At the HISS level, CoNi3Pt3 in Imm2, #44 shows a net moment of 0.85 μB per atom. At the rVV10 level, HfZrVS6 in R3 shows a density of states within about 0.2 eV of the Fermi level of 0.547 states/eV per atom, a spin polarisation near the Fermi level of 97.15 % and a largest spin moment on one atom of 1.051 μB. According to HSE06, Ti2FePdSb2 in I-42d has a computed band gap of 1.14 eV. At the r²SCAN+D3(BJ) level, niobium(IV) sulfide in P6_3/mmc, #194 shows a volume of 19.1 Å³ per atom. According to evGW0@r²SCAN, GeI3 in R-3, #148 (-3% biaxial strain in the (10-10) plane) has a computed smallest direct gap of 4.135 eV. At the PBEsol level, MoTa5 in Cmmm, #65 (at 4 GPa) shows a density of states within about 0.2 eV of the Fermi level of 1.096 states/eV per atom. At the HSE06 level, CdHgSe2Te2Zn2 in P1, #1 (on the lattice of MgHgZn2Te2Se2) shows a computed smallest direct gap of 1.290 eV and a hole mass (harmonic mean over directions) of 0.209 m_e. At the AM05 level, LaO12Sb2Sn2Y in P31m, #157 (+2.25% biaxial strain in the (0001) plane, other dimensions held) shows a computed band gap of 1.79 eV. At the r2SCAN level, TaPt5 in C2/m shows a computed band gap of 0.00 eV. At the r2SCAN level, Ba6Re2N6O in R-3 (+1.6% biaxial strain in the (0001) plane, other dimensions held) shows a density of states within about 0.4 eV of the Fermi level of 0.499 states/eV per atom, a spin polarisation near the Fermi level of -14.41 % and a largest spin moment on one atom of 0.051 μB. According to MACE-MPA-0 (machine-learned potential), stillwellite-type lead borophosphate (remark: without LO-TO splitting) has a top optical phonon of 1097 cm⁻¹. At the AM05 level, AlGa in R-3m shows a volume of 16.6 Å³ per atom. According to PBEsol, GdLa6Se8 in Fm-3m, #225 has a largest spin moment on one atom of 6.867 μB, a Poisson's ratio (Hill average) of 0.276, a longitudinal speed of sound in a polycrystal of 4.210 km/s, a transverse speed of sound in a polycrystal of 2.341 km/s and an elastic Debye temperature of 253.5 K. At the HSE06 level, CdI6K2Sn in R3, #146 (-2% biaxial strain in the (0001) plane) shows a lattice constant a of 8.237 Å, a lattice constant c of 21.79 Å, a density of 4.166 g/cm³, a mean distance to the nearest neighbour of 3.105 Å, a shortest distance from Cd to its first shell of neighbours of 2.935 Å and a longest distance from Cd to its first shell of neighbours of 3.110 Å. At the HSE06 level, Al3As2B3Sb4 in P3m1, #156 (-0.8% biaxial strain in the (0001) plane) shows a computed band gap of 0.00 eV. According to BEEF-vdW, N-diniobium pentoxide (-3.6% biaxial strain in the (001) plane, other dimensions held) has a mean electron mass of 0.83 electron masses. In experiments on unstrained Nb2O5 (phase not stated), the electron mass is 3 m_e (density-of-states). At the HSE06 level, Mo2NbSi2Zr in Pmn2_1, #31 shows a computed band gap of 0.00 eV. According to EAM (force field), Co2Pd2Fe in I4mm has a shear modulus (Hill average) of 53.89 GPa, a Young's modulus (Hill average) of 147.1 GPa, an elastic constant C11 of 259.4 GPa, an elastic constant C12 of 126.8 GPa, an elastic constant C13 of 168.6 GPa and an elastic constant C33 of 191.6 GPa. At the PBEsol+SOC level, IrNi2Si4V2 in P3m1, #156 shows a density of states within about 0.2 eV of the Fermi level of 0.549 states/eV per atom, a largest spin moment on one atom of 0.624 μB and a largest orbital moment on one atom, in size of 0.016 μB. According to r2SCAN, Zn4S2SeTe in Ama2 has a volume of 22.5 Å³ per atom. At the B3PW91 level, Cl6Mg2Mn in C2/m, #12 (spins alternating (001) planes) shows a computed band gap of 4.94 eV. According to r2SCAN, BCu4Ni2Ti2 in I4/mmm, #139 has a volume of 11.9 Å³ per atom. At the PBEsol level, calcium dicarbide in I4/mmm, #139 (+3% biaxial strain in the (001) plane) shows a lattice constant a of 3.940 Å, a lattice constant c of 6.320 Å, a density of 2.170 g/cm³, a mean distance to the nearest neighbour of 1.684 Å, a shortest distance from C to its first shell of neighbours of 1.262 Å and a longest distance from C to its first shell of neighbours of 1.262 Å. In experiments on unstrained CaC2 (C11 tetragonal, I4/mmm), a = 3.87, c = 6.37 Å. In experiments on unstrained CaC2 (I4/mmm), the density is 2.2 g/cm³ (298 K). According to HSEsol, FePd5Sb in P4/mmm (-2.25% uniaxial strain along [110], other dimensions held) has a net moment of 0.00 μB per atom.